Simulation summary

PBEsol+D3 gives PbSi$_2$C$_3$ in P3m1 a lowest optical-branch frequency at the BZ center (negative for an imaginary mode) of 104.7 cm^-1.

PET-OMat-S (machine-learned potential) predicts that ThRh2 in P63/mmc (at 1.5 GPa) has a lowest optical-branch frequency at the BZ center (negative for an imaginary mode) of 65.82 cm^-1.